First-principles data

HSE06 ΔSCF on r2SCAN+rVV10 geometries predicts that a surface Al atom (bonded to 3 N, and to F of the adsorbate; 0.1 Å above the adsorbate-free surface's top heavy atom; Al-N 1.88 to 1.92 Å, Al-adsorbate F 1.68 Å; one of 2 alike) beside reacted SF6 (split into F3S (on N) and 3 × F (on Al)) on clean (10-10) surface of AlN (areal coverage of 1.08 per square nanometer) (remark: its lab check passed, but had no case like this; other products may be lower) has an Al 2p3/2 CLS relative to the substrate component of 0.88 eV.

RPBE ΔSCF on r2SCAN+rVV10 geometries gives an Al atom (bonded to 3 C, and to 2 Ni and Al of the surface) of intact adsorbed AlEt3 on bare NiAl(110) (coverage 1.08 per nm²) (remark: its lab check passed, but had no case like this) an Al 2p3/2 CLS relative to the substrate component of -0.12 eV.